DFT results

zinc-blende AlAs in F-43m, -0.5% uniaxial strain along [001] by GFN1-xTB (tight binding) => elastic strain energy 0.075 meV/atom, uniaxial stress (tension positive) -0.230 GPa
delafossite CuAlO2 in R-3m, +1% biaxial strain in the (0001) plane by rigid-ion Morse (force field) => elastic strain energy 2.317 meV/atom, mean in-plane stress (negative in compression) 3.701 GPa
CsCl-type AuLu, (001) plane strained biaxially by +3% by PBE+D3(BJ) (remark: doubtful) => elastic strain energy 17.48 meV/atom
B11 AgZr, uniaxial strain ∥ [110]: +3.6%, transverse dimensions constant by PET-MAD-S 1.6 (machine-learned potential) => elastic strain energy 13.59 meV/atom, uniaxial stress (tension positive) 5.805 GPa
rhombohedral antimony in R-3m, (10-10) plane strained biaxially by -1.5% by PBEsol => elastic strain energy 2.808 meV/atom, mean in-plane stress (negative in compression) -1.030 GPa
zinc blende ZnSe, +2.25% biaxial strain in (001), no Poisson relaxation by Stillinger-Weber (force field) => elastic strain energy 10.27 meV/atom, mean in-plane stress (negative in compression) 3.180 GPa
HfSiC2 in P-4m2, (001) plane strained biaxially by +0.75% by r2SCAN => elastic strain energy 1.272 meV/atom, mean in-plane stress (negative in compression) 2.037 GPa
Li3Sb in Fm-3m, +1% uniaxial strain along [111] by revTPSS => elastic strain energy -0.209 meV/atom, uniaxial stress (tension positive) 1.057 GPa
Mg3ZnO4 in I4/mmm, +3.6% biaxial strain in the (001) plane, other dimensions held by PBEsol => elastic strain energy 24.38 meV/atom, mean in-plane stress (negative in compression) 11.07 GPa
LaAuGe in P63mc, +1.5% biaxial strain in the (0001) plane, other dimensions held by PET-MAD-S 1.6 (machine-learned potential) (remark: doubtful) => elastic strain energy 6.400 meV/atom, mean in-plane stress (negative in compression) 2.745 GPa
ZrSiC2 in R3m, +1.5% uniaxial strain along [0001] by SevenNet-l3i5 (machine-learned potential) => elastic strain energy 2.216 meV/atom, uniaxial stress (tension positive) 3.433 GPa
Bi2O2Se (bismuth oxyselenide) in I4/mmm, +2.25% biaxial strain in (001), no Poisson relaxation by PET-OMAD-S (machine-learned potential) => elastic strain energy 14.52 meV/atom, mean in-plane stress (negative in compression) 5.172 GPa
NiAs-type CuSn, uniaxial strain ∥ [0001]: +2%, transverse dimensions constant by SevenNet-0 (machine-learned potential) => elastic strain energy 2.557 meV/atom, uniaxial stress (tension positive) 2.131 GPa
O3-NaRhO2 in R-3m, +2% biaxial strain in the (0001) plane by PBE => elastic strain energy 7.517 meV/atom, mean in-plane stress (negative in compression) 5.557 GPa
stishovite (silica), uniaxial strain ε = +2% along [100] by BKS (force field) => elastic strain energy 4.825 meV/atom, uniaxial stress (tension positive) 10.11 GPa
Ca3NSb in Pm-3m, -3% biaxial strain in (111), no Poisson relaxation by PBEsol => elastic strain energy 22.01 meV/atom, mean in-plane stress (negative in compression) -5.517 GPa
wurtzite zinc oxide in P6_3mc, (0001) plane strained biaxially by +2% by MACE-MPA-0 (machine-learned potential) => elastic strain energy 6.319 meV/atom, mean in-plane stress (negative in compression) 3.973 GPa
L12 trinickel silicide, uniaxial strain ∥ [111]: +1.6%, transverse dimensions constant by GFN1-xTB (tight binding) => elastic strain energy 1.495 meV/atom, uniaxial stress (tension positive) 1.128 GPa
α-boron in R-3m, -2.4% biaxial strain in (10-10), no Poisson relaxation by PET-OMAD-S (machine-learned potential) => elastic strain energy 15.17 meV/atom, mean in-plane stress (negative in compression) -14.81 GPa
zinc blende indium phosphide, uniaxial strain ε = -1.5% along [111] by LDA => elastic strain energy 1.948 meV/atom, uniaxial stress (tension positive) -1.652 GPa
6H-SiC in P63mc, +1.6% uniaxial strain along [0001], other dimensions held by PBEsol => elastic strain energy 4.376 meV/atom, uniaxial stress (tension positive) 8.431 GPa
hexagonal lithium phosphide in P6_3/mmc, (0001) plane strained biaxially by -1% by PBEsol => elastic strain energy 1.443 meV/atom, mean in-plane stress (negative in compression) -1.320 GPa
zinc-blende GaP in F-43m, -0.5% biaxial strain in the (001) plane by PET-OMAD-S+D3(BJ) (machine-learned potential) => elastic strain energy 0.416 meV/atom, mean in-plane stress (negative in compression) -0.654 GPa
vacancy-ordered double perovskite cesium hexachlorotitanate, (001) plane strained biaxially by -0.8% by PET-OMAD-S (machine-learned potential) => elastic strain energy 0.229 meV/atom, mean in-plane stress (negative in compression) -0.154 GPa